First-principles data

We ran r²SCAN+rVV10 on the reaction N(g) → N(surface) on copper (110) surface, bare before adsorption, with 5.6 × 10¹⁴ N atoms/cm² adsorbed (surface area of 0.72 nm² per cell) (remark: this method missed its lab check; a rebuilt layer, which a real surface needn't reach) and found that its mean reaction energy between zero coverage and this coverage is -4.40 eV. We ran rev-vdW-DF2//r²SCAN+rVV10 on the reaction H2O(g) → O(surface) + H2(g) on tungsten (110) surface, bare before adsorption, with 7.1 × 10¹⁴ O atoms/cm² adsorbed (surface area of 0.85 nm² per cell) (remark: r2SCAN+rVV10 missed its lab check) and found that its mean reaction energy between zero coverage and this coverage is -1.92 eV. We ran r²SCAN+rVV10 on the reaction HCl(g) → Cl(surface) + 1/2 H2(g) on Cl-adsorbed RuAl(110) (θ = 12.0 Cl/nm², initially adsorbate-free surface) (surface area of 1.00 nm² per cell) (remark: this method missed its lab check; a rebuilt layer, which a real surface needn't reach; r2SCAN+rVV10's magnetism here may be an artefact) and found that its mean reaction energy between zero coverage and this coverage is -1.18 eV. When the reaction OH(surface) + HBr(g) → Br(surface) + H2O(g) on hydroxylated wurtzite ZnO(0001), with 5.6 bridging OH per nm², after replacing 0.9 OH per nm² by Br (1.08 nm² cell) is calculated with r²SCAN+rVV10 (remark: not checked against measurements; a rebuilt layer, which a real surface needn't reach; the polar slab has an unscreened field), the mean reaction energy between zero coverage and this coverage is -1.45 eV. When the reaction 1/2 H2(g) → H(surface) on diamond(100) slab with H surface coverage of 2.0 atoms per square nanometre, built from the bare (2×1) surface with symmetric dimers (surface area of 1.01 nm² per cell) is calculated with r²SCAN+rVV10 (remark: this method missed its lab check on metals; r2SCAN+rVV10's magnetism here may be an artefact), the mean reaction energy between zero coverage and this coverage is -2.08 eV. We ran r²SCAN+rVV10 on the reaction N(surface) + 3/2 Cl2(g) → 3 Cl(surface) + 1/2 N2(g) on initially bare β-Si3N4(10-10) surface after substitution of 3 Cl for each of 4.5 N atoms per nm² (surface area of 1.32 nm² per cell) (remark: not checked against measurements; a rebuilt layer, which a real surface needn't reach) and found that its mean reaction energy between zero coverage and this coverage is -5.98 eV. When the reaction 1/2 F2(g) → F(surface) on aluminum (111) surface, bare before adsorption, with 29.0 × 10¹⁴ F atoms/cm² adsorbed (surface area of 0.83 nm² per cell) is calculated with RPBE//r²SCAN+rVV10 (remark: r2SCAN+rVV10 missed its lab check; a rebuilt layer, which a real surface needn't reach), the mean reaction energy between zero coverage and this coverage is -4.34 eV and the interval-averaged reaction energy (coverage from 21.8/nm² to the current coverage) is -4.82 eV. When the reaction HCl(g) → HCl(surface, split or whole) on rearranged model of OH-containing a-SiO2 with HCl adsorbed at an areal density of 2.8 nm⁻² (surface area of 1.45 nm² per cell) is calculated with r²SCAN+rVV10 (remark: not checked against measurements; a rebuilt layer, which a real surface needn't reach; one patch of a glass that a learned potential made), the mean reaction energy between zero coverage and this coverage is -0.56 eV and the interval-averaged reaction energy (coverage from 1.4/nm² to the current coverage) is -0.43 eV. When the reaction 1/2 H2(g) → H(surface) on initially bare Pt(111), after adsorbing 3.7 H per nm² (0.80 nm² cell) is calculated with r²SCAN+rVV10 (remark: this method missed its lab check; r2SCAN+rVV10's magnetism here may be an artefact), the mean reaction energy between zero coverage and this coverage is -0.57 eV and the interval-averaged reaction energy (coverage from 1.2/nm² to the current coverage) is -0.56 eV. When the reaction I(g) → I(surface) on initially bare Ag(111), after adsorbing 6.9 I per nm² (0.86 nm² cell) is calculated with rev-vdW-DF2//r²SCAN+rVV10 (remark: r2SCAN+rVV10 missed its lab check; a rebuilt layer, which a real surface needn't reach), the mean reaction energy between zero coverage and this coverage is -2.27 eV. We ran rev-vdW-DF2//r²SCAN+rVV10 on the reaction 1/2 Cl2(g) → Cl(surface) on Cl-adsorbed GaAs(110) (θ = 8.9 Cl/nm², initially adsorbate-free surface) (surface area of 1.35 nm² per cell) (remark: r2SCAN+rVV10 missed its lab check on metals; a rebuilt layer, which a real surface needn't reach) and found that its mean reaction energy between zero coverage and this coverage is -1.64 eV and its interval-averaged reaction energy (coverage from 5.9/nm² to the current coverage) is -1.26 eV. We ran HSE06//r²SCAN+rVV10 on the reaction HF(g) → HF(surface, split or whole) on fluorinated (110) face of rutile-phase SnO2 with, per square nanometer, 4.7 terminal and 4.7 bridging fluorine atoms and an additional 0.8 adsorbed HF (surface area of 1.29 nm² per cell) (remark: not checked against measurements; sensitive to the slab's thickness) and found that its mean reaction energy between zero coverage and this coverage is -0.25 eV. We ran RPBE//r²SCAN+rVV10 on the reaction HF(g) → HF(surface, split or whole) on HF-covered Si(100), 6.8 molecules/nm² adsorbed on the clean p(2×2) buckled-dimer reconstruction (surface area of 1.18 nm² per cell) (remark: r2SCAN+rVV10 missed its lab check on metals; a rebuilt layer, which a real surface needn't reach) and found that its mean reaction energy between zero coverage and this coverage is -1.90 eV and its interval-averaged reaction energy (coverage from 5.1/nm² to the current coverage) is -1.38 eV. When the reaction OH(surface) + 1/2 Cl2(g) → Cl(surface) + 1/2 O2(g) + 1/2 H2(g) on hydroxylated bixbyite Y2O3(111) (3.1 bridging OH nm⁻²) after exchange of 3.1 OH nm⁻² for Cl (surface area of 1.94 nm² per cell) is calculated with r²SCAN+rVV10 (remark: not checked against measurements), the mean reaction energy between zero coverage and this coverage is 0.79 eV. When the reaction O(surface) + H2S(g) → S(surface) + H2O(g) on initially bare (-111)-oriented monoclinic HfO2 with 10.7 × 10¹⁴ S atoms/cm² incorporated in place of O (surface area of 1.31 nm² per cell) is calculated with r²SCAN+rVV10 (remark: not checked against measurements; a rebuilt layer, which a real surface needn't reach), the mean reaction energy between zero coverage and this coverage is 0.54 eV and the interval-averaged reaction energy (coverage from 6.9/nm² to the current coverage) is 0.99 eV. We ran RPBE//r²SCAN+rVV10 on the reaction S(g) → S(surface) on iridium (111) surface, bare before adsorption, with 3.9 × 10¹⁴ S atoms/cm² adsorbed (surface area of 0.76 nm² per cell) (remark: r2SCAN+rVV10 missed its lab check) and found that its mean reaction energy between zero coverage and this coverage is -4.82 eV. We ran HSE06//r²SCAN+rVV10 on the reaction 1/2 H2(g) → H(surface) on H/Ge(100), coverage 7.8 H nm⁻², adsorbed on the clean p(2×2) buckled-dimer reconstruction (surface area of 1.28 nm² per cell) (remark: r2SCAN+rVV10 missed its lab check on metals; a rebuilt layer, which a real surface needn't reach) and found that its mean reaction energy between zero coverage and this coverage is -0.51 eV and its interval-averaged reaction energy (coverage from 6.2/nm² to the current coverage) is 0.04 eV. When the reaction HCl(g) → HCl(surface, split or whole) on (0001) surface of GaN, three quarters of its topmost gallium atoms capped by OH and the remainder by H2O, following adsorption of 3.8 HCl per square nanometer (surface area of 1.05 nm² per cell) is calculated with rev-vdW-DF2//r²SCAN+rVV10 (remark: not checked against measurements; a rebuilt layer, which a real surface needn't reach; the polar slab has an unscreened field; the starting surface has a lower form), the mean reaction energy between zero coverage and this coverage is -1.02 eV and the interval-averaged reaction energy (coverage from 1.9/nm² to the current coverage) is -0.84 eV. We ran RPBE//r²SCAN+rVV10 on the reaction OH(surface) + 1/2 Br2(g) → Br(surface) + 1/2 O2(g) + 1/2 H2(g) on hydroxylated monoclinic ZrO2(-111), with 4.5 bridging OH per nm², after replacing 4.5 OH per nm² by Br (1.33 nm² cell) (remark: not checked against measurements) and found that its mean reaction energy between zero coverage and this coverage is 1.65 eV. When the reaction HF(g) → HF(surface, split or whole) on AlN(10-10), with one OH on each top Al and one H on each top N, after adsorbing 6.5 HF per nm² (surface area of 0.93 nm² per cell) is calculated with RPBE//r²SCAN+rVV10 (remark: not checked against measurements; a rebuilt layer, which a real surface needn't reach; the starting surface has a lower form), the mean reaction energy between zero coverage and this coverage is -1.76 eV and the interval-averaged reaction energy (coverage from 4.3/nm² to the current coverage) is -1.49 eV. When the reaction 1/2 Cl2(g) → Cl(surface) on nickel (111) surface, bare before adsorption, with 1.6 × 10¹⁴ Cl atoms/cm² adsorbed (surface area of 0.62 nm² per cell) is calculated with RPBE//r²SCAN+rVV10 (remark: r2SCAN+rVV10 missed its lab check), the mean reaction energy between zero coverage and this coverage is -1.70 eV. When the reaction HF(g) → F(surface) + 1/2 H2(g) on initially bare Si0.5Ge0.5(100), with buckled dimers (p(2×2)), after adsorbing 3.3 F per nm² (surface area of 1.23 nm² per cell) is calculated with rev-vdW-DF2//r²SCAN+rVV10 (remark: r2SCAN+rVV10 missed its lab check on metals; one random arrangement of the alloy), the mean reaction energy between zero coverage and this coverage is -1.68 eV. We ran RPBE//r²SCAN+rVV10 on the reaction OH(surface) + 1/2 Cl2(g) → Cl(surface) + 1/2 O2(g) + 1/2 H2(g) on hydroxylated β-Ga2O3(010), with 5.8 terminal OH and 5.8 bridging OH per nm², after replacing 8.7 OH per nm² by Cl (1.37 nm² cell) (remark: not checked against measurements; a rebuilt layer, which a real surface needn't reach) and found that its mean reaction energy between zero coverage and this coverage is 1.28 eV. We ran RPBE//r²SCAN+rVV10 on the reaction O(g) → O(surface) on 4H-SiC(0001), with one H on each top Si atom, after adsorbing 24.4 O per nm² (surface area of 0.98 nm² per cell) (remark: r2SCAN+rVV10 missed its lab check on metals; a rebuilt layer, which a real surface needn't reach; on the hexagonally stacked one of this polytype's two terraces) and found that its mean reaction energy between zero coverage and this coverage is -6.12 eV.